Calculated properties

Compound & Space group & Theory & Rms displacement at 298 K (Fe, c) [Å] & Rms displacement at 298 K (Fe, perpendicular to c) [Å] & Rms displacement at 298 K (Ga, c) [Å] & Rms displacement at 298 K (Ga, perpendicular to c) [Å] & Rms displacement at 298 K (Ge, c) [Å] & Rms displacement at 298 K (Ge, perpendicular to c) [Å] \\
\hline
Fe6GaGe & P4/mmm & r²SCAN & 0.070 & 0.070 & 0.068 & 0.069 & 0.069 & 0.068 \\